DFT-HSE06 run on corundum-type lutetium sulfide finished: calculated minimum direct band gap = 3.85 eV
DFT-HSE06 run on 2H-YCuO2 (P63/mmc) finished: calculated minimum direct band gap = 4.06 eV, calculated band gap with SOC = 3.93 eV [measured: YCuO2 (phase not stated): optical gap 3.5 eV]
DFT-HSE06 run on ScAl2CON (R-3m) finished: calculated minimum direct band gap = 1.86 eV
DFT-HSE06 run on Mg2InAsN4 (Pmn21) finished: calculated minimum direct band gap = 3.08 eV, density = 4.81 g/cc, energy relative to competing phases = 12 meV atom⁻¹
DFT-HSE06 run on thallium tantalum oxide (TlTa3O9) (P2_1/m, monoclinic) finished: calculated minimum direct band gap = 3.10 eV, calculated band gap with SOC = 3.11 eV
DFT-HSE06 run on V7(PO4)6 (P-1, triclinic) finished: calculated minimum direct band gap = 0.06 eV
DFT-HSE06 run on barium zinc molybdenum fluoride (BaZnMoF7) (P2_1/c, monoclinic) finished: calculated minimum direct band gap = 4.47 eV
DFT-HSE06 run on potassium zinc titanium oxide (K2ZnTiO4) (Pca2_1, orthorhombic) finished: calculated minimum direct band gap = 5.41 eV, density = 3.30 g/cc, energy relative to competing phases = 0 meV atom⁻¹
DFT-HSE06 run on silver cadmium indium sulfide (AgCd2InS4) (Pmn2_1, orthorhombic) finished: calculated minimum direct band gap = 1.89 eV
DFT-HSE06 run on Hf2(CN2)N2 (P-3m1, trigonal) finished: calculated minimum direct band gap = 3.89 eV
DFT-HSE06 run on rubidium gallium iodide (RbGaI3) (P2_1/c, monoclinic) finished: calculated minimum direct band gap = 3.48 eV
DFT-HSE06 run on BiMg2O2(PO4) (Pnma, orthorhombic) finished: calculated minimum direct band gap = 5.08 eV